Simulation summary

With r2SCAN, we obtain for orthorhombic intermetallic Ca<sub>2</sub>Au<sub>3</sub>In [Imm2, no. 44] a mean Bader basin volume (Ca) of 14.6 Å³, a mean Bader basin volume (Au) of 30.4 Å³ and a mean Bader basin volume (In) of 29.7 Å³.
With r2SCAN, we obtain for IrPd3Al4 [P4/mmm] a states at Fermi level with spin-orbit coupling of 0.28 per eV per atom.
Calculations on monoclinic Ba<sub>2</sub>ScV<sub>3</sub>O<sub>11</sub> (barium scandium vanadium oxide) [P2<sub>1</sub>/c, no. 14] with r²SCAN shifted to the HSE06 gap yield a refractive index at long wavelengths of 1.97, an electronic permittivity of 3.89, a refractive index at 589 nm of 2.02, a birefringence at long wavelengths of 0.051, a birefringence at 589 nm of 0.054 and a Abbe number of 28.
With r2SCAN, we obtain for Cu4AgAu7 [P-1] a states at Fermi level with spin-orbit coupling of 0.27 per eV per atom.
With r²SCAN+rVV10, we obtain for monoclinic In<sub>2</sub>SnSb<sub>3</sub> (indium tin antimonide) [Cc, no. 9] a nearest neighbours (In–Sb) of 2.82 Å and a nearest neighbours (Sn–Sb) of 2.86 Å.
Calculations on monoclinic NiAu<sub>2</sub>GaO<sub>6</sub> (nickel gold gallium oxide) [C2/c, no. 15] with r²SCAN+U shifted to the HSE06 gap yield a refractive index at 589 nm (perpendicular to the ab plane) of 2.54, a refractive index at 589 nm (along b) of 3.11 and a refractive index at 589 nm (along a) of 3.13.
With r²SCAN+rVV10, we obtain for monoclinic C<sub>10</sub>H<sub>10</sub>N<sub>12</sub>NiO<sub>2</sub> [P2<sub>1</sub>/c, no. 14] a nearest neighbours (O–H) of 0.98 Å, a nearest neighbours (C–H) of 1.08 Å, a nearest neighbours (N–N) of 1.31 Å, a nearest neighbours (C–N) of 1.33 Å and a nearest neighbours (Ni–O) of 2.06 Å.
Calculations on NiPdPtCu [I-4m2] with r2SCAN yield a states at Fermi level with spin-orbit coupling of 0.66 per eV per atom.
With r²SCAN+rVV10, we obtain for H5As3O10 [P-1] a gap slope with pressure of 40.9 meV/GPa, a calculated gap slope with log volume of -1.14 eV, a calculated least direct gap slope with log volume of -1.10 eV and a hydrostatic bulk modulus of 27.9 GPa.
Calculations on MoTeSe [P63mc] with r²SCAN+rVV10 yield an electron mass (in the ab plane) of 0.60 m_e and an electron mass (along c) of 0.57 m_e.
With r²SCAN+rVV10, we obtain for Sr2Au4GeSb3 [P-4m2] a unscreened plasma energy of free electrons of 3.41 eV, a least unscreened plasma energy over polarisations of 3.16 eV, a lowest plasmon of 12.17 eV, a sunlight absorbed by an opaque piece of 46 %, a daylight through a 10 nm film of 27 % and a width of hyperbolic range of 0.00 eV.
Calculations on Y2MgRh3 [P-3m1] with r2SCAN yield a plasma frequency of 4.36 eV, a rms Fermi velocity of 6.76 ×10⁵ m/s, a resistivity times mean free path of 18.0 ×10⁻¹⁶ Ω m², a lowest plasma frequency of 4.10 eV, a highest plasma frequency of 4.48 eV and a resistivity times mean free path along best axis of 17.1 ×10⁻¹⁶ Ω m².
With r2SCAN, we obtain for cubic intermetallic Nb<sub>3</sub>Mo [Fm-3m, no. 225] an interband ε2 (0.5 eV) of 41, an interband ε2 (0.75 eV) of 22, an interband ε2 (1 eV) of 21, an interband ε2 (1.25 eV) of 17, an interband ε2 (1.5 eV) of 22 and an interband ε2 (2 eV) of 22.
With r2SCAN, we obtain for cubic intermetallic Ba<sub>2</sub>Mg<sub>6</sub>PdZn [Fm-3m, no. 225] a site moments (Ba) of 0.19 μB, a site moments (Pd) of 0.09 μB and a site moments (Zn) of -0.04 μB.
With r2SCAN, we obtain for tetragonal Sr<sub>2</sub>MnCu<sub>3</sub>Ge<sub>4</sub> (strontium manganese copper germanide) [P-4m2, no. 115] a plasma frequency of 4.44 eV, a rms Fermi velocity of 6.74 ×10⁵ m/s, a resistivity times mean free path of 17.9 ×10⁻¹⁶ Ω m², a lowest plasma frequency of 1.05 eV, a highest plasma frequency of 5.39 eV and a resistivity times mean free path along best axis of 12.3 ×10⁻¹⁶ Ω m².
Calculations on rhombohedral Cs<sub>2</sub>NaSbF<sub>6</sub> [R-3m, no. 166] with r2SCAN yield a volume of 19.6 Å³/atom.
With r2SCAN, we obtain for monoclinic intermetallic Mg<sub>2</sub>AuGa [P2<sub>1</sub>/m, no. 11] an elastic constant (C11) of 131 GPa, an elastic constant (C12) of 55.7 GPa, an elastic constant (C13) of 50.8 GPa, an elastic constant (C22) of 145 GPa, an elastic constant (C23) of 43.7 GPa and an elastic constant (C33) of 73.3 GPa.
Calculations on tetragonal intermetallic Ca<sub>2</sub>Au<sub>3</sub>ZnAl<sub>4</sub> [P-4m2, no. 115] with r2SCAN yield a mean Bader charge (Ca) of 1.43 e, a mean Bader charge (Au) of -2.68 e, a mean Bader charge (Zn) of -0.70 e and a mean Bader charge (Al) of 1.47 e.
Calculations on monoclinic intermetallic La<sub>3</sub>NiIr [C2/m, no. 12] with r2SCAN yield a nearest neighbours (Ni–Ir) of 2.84 Å and a nearest neighbours (La–Ir) of 2.88 Å.
Calculations on rhombohedral Cs<sub>2</sub>Cu<sub>3</sub>ZrF<sub>12</sub> (cesium copper zirconium fluoride) [R-3m, no. 166] with r2SCAN yield a shear modulus of 19.5 GPa, a Young's modulus of 50.2 GPa, a Poisson ratio of 0.29, a density of 4.26 g/cm³, a hydrostatic bulk modulus of 38.3 GPa and a universal anisotropy index of 0.49.
With r2SCAN, we obtain for rhombohedral Cs<sub>2</sub>TlGa<sub>3</sub>F<sub>12</sub> (cesium thallium gallium fluoride) [R-3m, no. 166] a field gradient Vzz (Ga) of -9.44 ×10²¹ V/m², a field gradient's asymmetry (Ga) of 0.03, a quadrupole coupling size (Ga) of 39.0 MHz and a highest NQR line (Ga) of 19.5 MHz.
Calculations on monoclinic La<sub>2</sub>YC<sub>6</sub> (lanthanum yttrium carbide) [C2/m, no. 12] with r2SCAN yield a calculated band gap of 0.00 eV.
Calculations on tetragonal intermetallic Mg<sub>5</sub>PdIn<sub>2</sub>Ga<sub>2</sub> [P4/mbm, no. 127] with r2SCAN yield a formation energy of -0.21 eV/atom.
Calculations on tetragonal FeIrO<sub>4</sub> (iron iridium oxide) [I4<sub>1</sub>md, no. 109] with r²SCAN+U yield a shear modulus of 89.0 GPa, a Young's modulus of 236 GPa, a Poisson ratio of 0.33, a density of 8.17 g/cm³, a hydrostatic bulk modulus of 224 GPa and a universal anisotropy index of 2.6.